Calculated properties

OFR2 predicts that a neutral H interstitial in Pt4Si (P4/nmm) (40-atom cell, Si-rich) (remark: doubtful: it includes the strain energy of another functional's geometry) has an E_f of 0.29 eV.

GGA-PBEsol gives Cd2 P3 Pb1 Sb1 Sn1 (P1) an average volume per atom of 27.7 Å³ per atom.

DFT-LDA predicts that HfPtGe (P-62m) (remark: doubtful: it includes the strain energy of another functional's geometry) has a formation energy per atom of -0.92 eV atom⁻¹.

r2SCAN-L predicts that Mg substituting for Zr in monoclinic ZrO2 (P21/c) (1 in 8) has a net spin magnetisation per cell of 2 μB and a largest on-site spin moment of 0.607 μB.

HSE06 hybrid DFT gives a (110) slab of Al1 Bi1 Pt2 Zr2 (I-42d) (11.2 Å film) (remark: doubtful: the gap is so narrow that the bands may be crossed or inverted) a computed lowest direct band-gap energy E_dir of 0.216 eV.

GGA-PBEsol predicts that Nb substituting for Ta in HfTaN (P4/nmm) (1 in 8) has a ΔE_sub of -0.01 eV.

EAM (force field) predicts that MgPd3Au3 (P63/m) has a C44 of 24.55 GPa, a VRH Poisson's ratio of 0.405, a polycrystalline longitudinal elastic wave velocity v_l of 3.807 km/s, a transverse sound velocity v_t of the polycrystalline aggregate of 1.523 km/s and a Debye temperature from elastic constants of 202.1 K.

HSE06 hybrid DFT gives Cd substituting for Mg (site 2 of 2) in Mg5Zn3O8 (I4/mmm) (1 in 10) a computed widest DOS gap near the Fermi level E_F of 3.142 eV and a computed gap between the highest occupied and lowest unoccupied levels of 3.142 eV.

r2SCAN+rVV10 gives NiAuSn4 (P4/mmm) a density of states within about 0.4 eV of the Fermi energy of 0.416 states/eV per atom.

mBEEF gives SrMo6S8 (R-3) a density of states within about 0.4 eV of the Fermi energy of 0.511 states/eV per atom.

GGA-PBEsol predicts that a neutral missing Pd atom (VPd) in Co4 Ni3 Pd1 (C2/m) (32-atom cell) has a density of states within about 0.4 eV of the Fermi energy of 1.198 states/eV per atom, an electron spin polarization in an energy window around E_F of -63.49 %, a net spin magnetisation per cell of 35.5 μB and a largest on-site spin moment of 1.781 μB.

r2SCAN+rVV10 predicts that a Rh atom occupying a Co lattice site (RhCo) (next to 6 Co, 3 Cu and 3 Ni) in Co4 Cu1 Ni1 (R3) (1 in 16) has a density of states within about 0.4 eV of the Fermi energy of 0.812 states/eV per atom, an electron spin polarization in an energy window around E_F of -68.12 %, a net spin magnetisation per cell of 31.62 μB and a largest on-site spin moment of 1.965 μB.